Calculated properties

bixbyite-structure Y2O3(111) slab, originally clean, partially S-exchanged (1.5 O per nm² replaced), reaction O(surface) + H2S(g) → S(surface) + H2O(g), surface unit cell of 1.94 nm²
functional: RPA@PBEsol//r2SCAN+rVV10
remark: not checked against measurements
mean reaction energy between zero coverage and this coverage: -0.21 eV

amorphous GaZnO_x (Ga/Zn = 1/1), O atom (bonded to 2 Ga and 1 Zn; to 2 Ga and 2 Zn without the defect; 2.19 Å from the defect) at an O vacancy (charge +2; the missing O was bonded to 2 Ga and 2 Zn; nearest metals Ga at 2.2 Å, Zn at 2.4 Å, Zn at 2.5 Å, Ga at 2.6 Å and Ga at 3.2 Å)
functional: LAK on r2SCAN geometries
remark: such values missed their lab check; a learned potential made the glass
¹⁷O quadrupolar coupling constant C_Q: 5.13 MHz

amorphous Ga-Zn oxide (Ga:Zn = 5:1), Ga atom (bonded to 5 O; to 4 O without the defect; 2.63 Å from the defect) at interstitial H (charge +1; as a hydroxyl; nearest metals Ga at 2.4 Å, Zn at 2.6 Å, Ga at 2.6 Å, Zn at 3.1 Å and Ga at 3.1 Å)
functional: r²SCAN
remark: such values missed their lab check; a learned potential made the glass; includes a lasting rearrangement of the glass
⁷¹Ga quadrupolar coupling constant C_Q: 11.7 MHz
EFG tensor asymmetry: 0.42

reaction TaH2(NH2)Cp2* → TaH(NH2)Cp2* + H* on N-terminated ε-TaN(10-11)
functional: harmonic transition-state theory on RPBE//rev-vdW-DF2
remark: an H atom lies under the surface at this top, so a lower path may exist
log10 of the rate constant of the forward reaction in s⁻¹ at 200 °C: 4.4
log10 of the rate constant of the forward reaction in s⁻¹ at 300 °C: 5.9
log10 of the rate constant of the forward reaction in s⁻¹ at 400 °C: 7.0

reaction ScCp2Cl(g) + 19/4 [AlH(CH3)2]2(g) → Al3Sc(s) + 2 AlCp(g) + 7/2 Al(CH3)3(g) + AlCl(g) + 1/2 H2(g) + 17/2 CH4(g)
functional: RPBE//rev-vdW-DF2
remark: this method missed its lab check, putting depositions too far uphill
reaction energy from total electronic energies: 0.46 eV
ΔG at 200 °C with each gas at 1 bar: -5.02 eV
ΔG at 300 °C with each gas at 1 bar: -6.20 eV
ΔG at 400 °C with each gas at 1 bar: -7.34 eV

solid Pb(C14H24P)2 (C14H24P has SMILES Cc1c(C(C)(C)C)[p-]c(C(C)(C)C)c1C), molecular crystal, space group P21/c, 4 formula units per primitive cell
functional: PBE0-D4//rev-vdW-DF2
remark: the same calculation in rev-vdW-DF2 missed its lab check on differences between like compounds
ΔE_sub (static, no vibrations): 129.2 kJ mol⁻¹
subl. enthalpy (298 K, ΔE_static − 2RT approximation): 124.2 kJ mol⁻¹
DFT-D4 dispersion term in the electronic sublimation energy: 160.0 kJ mol⁻¹

O vacancy with 2 N in place of 2 O beside it near the interface of amorphous Al2O3 on β-Ga2O3(-201), interface 1, 1.1 Å deep in β-Ga2O3
functional: TASK
remark: one site in one model; a metastable level in HSE06; involves a charge at which two N have bonded as N2 or its anion; the defect moves or rebonds away from this site; includes a wider rearrangement of the stack; a broken-symmetry spin state; the same calculation in HSE06 missed its lab check
E(+3/+2) − EV(β-Ga2O3): 0.24 eV

wurtzite AlN (P63mc), Li on Al's site next to interstitial H, charge 0, spin 1/2, about Cs symmetry, nucleus: H with 1 N at 1.01 Å and 1 Li at 1.83 Å, part of the defect, 2.77 Å from the atom with the most spin
functional: DD-PBE0 on HSE06 geometries
¹H isotropic hyperfine coupling constant: 0.96 MHz
axial component b of the ¹H hyperfine tensor (with A∥ = a + 2b): 3.54 MHz
net spin within the atom's Voronoi cell: 0.004 electrons

N on O's site in amorphous Ga-Zn oxide (Ga:Zn = 2:1), at an O site originally bonded to Ga at 1.83 Å, Ga at 1.84 Å, Zn at 2.02 Å
functional: HSE
remark: a learned potential made the glass; not checked against measurements, and a related check on crystals missed; one site in one model
energy change on filling the oxygen vacancy from ½N2 (charge 0 before and -1 after, Fermi level at the conduction band edge, negative if favourable): 0.05 eV
energy change on filling the oxygen vacancy from ½N2 (charge +2 before and -1 after, Fermi level at the conduction band edge, negative if favourable): -1.41 eV

(111) CaF2 surface, top Ca atom (originally bonded to 7 F) carrying 2 I (the surface has 2 F fewer), surface unit cell of 1.52 nm²
functional: r2SCAN+rVV10
remark: a state may be metastable
Bader charge on Ca: 1.64 e
summed ligand Bader charge: -1.53 e
outward relaxation of the Ca atom: 0.05 Å
d_min(Ca–surface): 2.26 Å
Nb(Ca–surface), remaining: 5

bare monoclinic-phase HfO2 (001) substrate, Ru atom (bonded to 4 O, and to O of the surface) of intact adsorbed RuO4, surface coverage 0.95 nm⁻²
functional: r2SCAN+rVV10
remark: the surface is metastable, as it has a lower form; a bond of the surface opens
minimum Ru–O bond length: 1.64 Å
longest Ru–O bond: 1.94 Å
ruthenium–oxygen bond distance to the surface: 1.92 Å
height along the surface normal, measured from the adsorbate-free slab's topmost heavy atom: 1.0 Å

diffusion of the pair of substitutional S and a vacancy on Al sites along the Σ3 (112)[1-10] symmetric tilt grain boundary in CsCl-type NiAl
functional: RPBE
remark: not checked against measurements; may depend on the cell's width; the defect's lowest form includes an antisite, and might come apart; a path might leave an antisite behind; a lower path may exist
migration energy barrier in the [1-10] direction: 1.73 eV
migration energy barrier in the [11-1] direction: 1.88 eV
excess migration barrier over bulk for the easiest direction: -0.20 eV
migration barrier in the easiest direction minus the bulk's, plus the segregation energy: -0.78 eV

the aqueous cleavage of the Ge-O bond of Ge(OGeH3)(OH)2-OGeH3 (a cluster model of GeO2) by H3PO4, 3 further explicit waters, etchant at 1 mol/L, associative path
functional: LC-ωPBE-D3(BJ)/SMD//B3LYP-D4
remark: this method missed its lab check
relative Gibbs energy of the pre-reactive complex (25 °C, separated reactants as zero): 3.8 kJ mol⁻¹
ΔG for forming the first intermediate, an adduct, from the separate reactants at 25 °C: 27.5 kJ mol⁻¹
ΔG of the second intermediate vs. separated reactants (adduct, 25 °C): 17.5 kJ mol⁻¹
Gibbs free energy of TS2 (Ge–O bond cleavage) relative to the separated reactants at 25 °C: 33.8 kJ mol⁻¹
G(product complex) − G(separated reactants) at 25 °C: 10.6 kJ mol⁻¹

ZnO in the flat-layer P6_3/mmc-type hexagonal structure (planarity imposed), with Li on 8.33% and Al on 8.33% of cation sites, stress-free, Zn40Li4Al4O48 SQS supercell, one configuration
functional: r2SCAN+rVV10
ECN of Zn: 4.4
mean bond distance of Zn to its bonded neighbours: 2.019 Å
ECN of Li: 4.0
mean bond distance of Li to its bonded neighbours: 1.999 Å
ECN of Al: 4.6
mean bond distance of Al to its bonded neighbours: 1.855 Å

amorphous In-Ga-Zn oxide (In:Ga:Zn = 1:3:6), Zn atom (bonded to 3 O and 1 H; to 4 O without the defect; 1.72 Å from the defect) at an O vacancy holding two H (charge +2; as one H on metal and a hydroxyl; the missing O was bonded to 1 Ga and 3 Zn; nearest metals Ga at 1.6 Å, Zn at 2.1 Å, Zn at 2.1 Å, Zn at 2.6 Å and In at 3.4 Å)
functional: r²SCAN
remark: such values missed their lab check; a learned potential made the glass
⁶⁷Zn quadrupole coupling constant (C_Q): -23.9 MHz
EFG tensor asymmetry: 0.77

gas-phase ligand-exchange reaction SiHCl3 + SiF4 → SiHCl2F + SiClF3
functional: PBE0-D3(BJ)//ωB97X-D3(BJ)
remark: not checked against measurements
activation enthalpy at 298 K relative to the separated reactants on the singlet surface: 157.6 kJ mol⁻¹

amorphous InGaZnO4 with a low mass density of 4.75 g cm⁻³, O atom (neighbours Ga at 1.85 Å (which has 4 O), Zn at 1.94 Å (4 O), Zn at 2.00 Å (4 O)), defect-free quenched model 5 in its rearranged, lower-energy state, convolved with a 1 eV broadening function, energy axis calibrated on the observed ZnO peak
functional: r2SCAN with a full core hole
remark: such values missed their lab check; a learned potential made the glass
leading-edge position of the O K-edge XAS at σ_abs = 0.25 Mb: 531.61 eV
E_centroid (O K-edge XAS, 528–548 eV): 538.50 eV
E_peak (O K-edge XAS, peak 1 of 4): 533.3 eV
energy of the 2nd of 4 peaks in the O K-edge XANES: 536.2 eV
O K-edge XANES peak position (peak 3 of 4): 541.7 eV
O K-edge XAS peak position (4th of 4 peaks): 545.7 eV

an isolated pair of neutral Hf and Tl atoms, lowest electronic state found, classical scattering by the repulsive part of the potential, by centre-of-mass energy
functional: scalar-relativistic CCSD(T)
remark: not checked against measurements; less sure, as one determinant describes the pair poorly
cross section for momentum transfer at an energy of 100 eV: 5.85 Å²
cross section for momentum transfer at an energy of 300 eV: 3.79 Å²

hydroxylated wurtzite ZnO(10-10) bearing terminal OH, bridging OH and H2O at 3.0, 3.0 and 3.0 per nm² respectively, surface O atom (bonded to H and Zn, and to Al of the adsorbate; donating an H bond to O; level with the adsorbate-free surface's top heavy atom) beside the adsorbed product of the step O-H* + AlMe2(OiPr) → O-AlMe(OiPr)* + CH4, surface coverage 0.75 nm⁻²
functional: r2SCAN ΔSCF on r2SCAN+rVV10 geometries
remark: its lab check passed, but had no case like this; the product may have lower forms
O 1s binding energy (referenced to the vacuum level of the adsorbate-free surface, calibrated to one measured line): 536.25 eV
O 1s relative binding energy (substrate line set to zero): 1.30 eV
O 1s core-level shift excluding final-state screening, relative to the same line of the substrate: -0.01 eV
core-hole screening contribution to the O 1s BE shift relative to the substrate signal: 1.31 eV

Mo in place of one Si atom in the top plane of the Si/Ti-terminated C54-TiSi2(131) surface, axes a < b < c
functional: BEEF-vdW on rescaled rev-vdW-DF2 geometries
remark: the same calculation in rev-vdW-DF2 missed its lab check on pure metals
substitutional formation energy E_form (Mo supplied by solid molybdenum, Si removed to solid silicon): 1.65 eV
E_segr from a like site at 4.6 Å depth to this site (negative if exothermic): -0.04 eV

W/o-HfO2/W stack in short circuit ((001)-oriented Pca2_1 film, (110)-oriented metal), 8 cation planes thick, bcc W strained to fit the film, abrupt single-domain model, polarization counted from cubic fluorite, with 1/2 O added for each outermost cation at its top interface, polarized away from the top interface
functional: LDA on r2SCAN+rVV10 geometries
remark: not checked against measurements; includes any change in the interface's reconstruction
O insertion energy at the stoichiometric interface (μO from O2 at 0 K, no correction applied): -4.36 eV per O added

pristine Ge(100) in the p(2×2) buckled-dimer reconstruction after an uptake of 0.8 HCl nm⁻², recoil ejection of Cl from the surface, primary knock-on atom Cl in the topmost position, 1 Cl–Ge bond to the slab, directed along the normal toward vacuum, 1.28 nm² cell, 0 K
functional: r²SCAN
remark: this method missed its lab check on differences between elements' cohesive energies
unrelaxed removal energy of neutral Cl (all atoms fixed): 3.64 eV

1T-TiS2 monolayer, free-standing, with one top-side S point vacancy and one Ca atom
functional: r2SCAN+rVV10
remark: not checked against measurements
crossing barrier from the upper face to the lower face, with the landed adatom as initial state: 2.17 eV
penetration barrier from below, relative to the landing site: 2.69 eV

near-interface Si vacancy at pseudomorphic Ge on Si(001), depth 2.1 Å in Si (interface 1), site coordinated by 4 Si
functional: HISS
remark: one site in one model; shallow levels aren't counted; the defect moves or rebonds away from this site; a nearby site is lower
equilibrium charge state at EF = E_VBM of Ge: -1 e
thermodynamically stable charge state for EF at the Ge CBM: -2 e

the aqueous cleavage of the Si-N bond of Si(NH2)F2-NHSiH3 (a cluster model of silicon nitride) by HF with HCl, 3 further explicit waters, etchant at 1 mol/L, its parts already together, associative path
functional: ωB97M-V/SMD//B3LYP-D4
remark: this method missed its lab check
relative Gibbs energy of the pre-reactive complex (25 °C, separated reactants as zero): 9.8 kJ mol⁻¹
Gibbs free energy of the first transition state (Si-F bond formation) relative to the separated reactants at 25 °C: 12.5 kJ mol⁻¹
ΔG for forming the first intermediate, an adduct, from the separate reactants at 25 °C: -46.8 kJ mol⁻¹
ΔG(TS2, 2 H transfers) vs. separated reactants at 25 °C: -35.2 kJ mol⁻¹
ΔG of the second intermediate vs. separated reactants (adduct, 25 °C): -46.7 kJ mol⁻¹
Gibbs free energy change for forming the third intermediate (adduct) from the isolated reactants at 25 °C: -114.6 kJ mol⁻¹

the reaction HCHO* → HCO* + H* on Ru(0001) precovered with 11.8 O per nm², 1.02 nm² cell
functional: harmonic transition-state theory on rev-vdW-DF2
remark: this method missed its lab check on clean surfaces' barriers; the barrier may be too high, as the path starts above the reactants' lowest state
log10 of the rate constant of the forward reaction in s⁻¹ at 200 °C: 8.0
log10 of the rate constant of the forward reaction in s⁻¹ at 300 °C: 9.0
log10 of the rate constant of the forward reaction in s⁻¹ at 400 °C: 9.7
300 °C reverse rate constant per site at unit coverages, log10(k/s⁻¹): 7.3

aqueous-phase deprotonation [In(C3H4N2)2(H2O)4]³⁺ → [In(C3H4N2)2(OH)(H2O)3]²⁺ + H⁺, ligand, in any protonation state: imidazole
functional: ωB97M-V/C-PCM//B3LYP-D4 with no outer waters and a literature proton hydration energy
remark: the same calculation in ωB97M-V/SMD missed its lab check
ionisation constant pKa at 25 °C: -6.9

PtF6* → PtF5* + F* on Pt(111)
functional: optB88-vdW//rev-vdW-DF2
remark: this method puts whole depositions too far uphill
ΔrE for separately adsorbed species: -0.25 eV

OsAl (Pm-3m), Sc migration by the vacancy mechanism, starting from Sc on Os's site and a vacancy of Os, whose lowest pair has Sc moved to Al's site
functional: PBEsol on r2SCAN geometries
remark: the same calculation in r2SCAN missed its lab check; an upper bound
Ea for diffusion at constant cv: 2.79 eV

wurtzite GaN, Be-on-Ga substitution paired with a vacancy on the N sublattice, charge-state-specific ground-state geometry
functional: r²SCAN
remark: not checked against measurements
defect relaxation volume for q = 0: -8.3 Å3
slope of the defect formation energy versus biaxial strain in the (001) plane (tensile positive) for charge state 0: 273 meV/%
dE_f/dε (uniaxial stress ∥ [100], tensile ε > 0, q = 0): 92 meV/%

monoclinic ZrO2 (P21/c), interstitial O next to interstitial O, charge -2, C1 symmetry, local vibrational mode: the only one, mainly a stretch of O-O
functional: r²SCAN
remark: its lab check passed, but had no case like this
harmonic vibrational wavenumber: 938 cm^-1
harmonic vibrational wavenumber after ¹⁶O → ¹⁸O substitution of both defect O atoms: 886 cm^-1

aqueous reaction H3PO4 + [Si(O)(OSiH3)3]⁻ → [Si(O)(OSiH3)2(OP(O)(OH)2)]⁻ + SiH3(OH), undissociated species, c = 1 mol/L, pure H2O as implicit solvent only
functional: DLPNO-CCSD(T)/CBS//B3LYP-D4 plus ωB97M-V/SMD solvation
remark: checked against only a few measurements
ΔrG(25 °C): -66.9 kJ mol⁻¹